DFT results

Task: estimate the GGA-PBEsol result for ordered BaZr0.5Ti0.5O3 (No. 123) ((100)-plane biaxial strain: +0.5%) (remark: without LO-TO splitting).
Answer: maximum zone-center phonon frequency (no LO-TO splitting) 678 cm⁻¹

Task: estimate the GGA-PBE result for MnTiAsBi (P3m1).
Answer: average volume per atom 20.0 Å³ per atom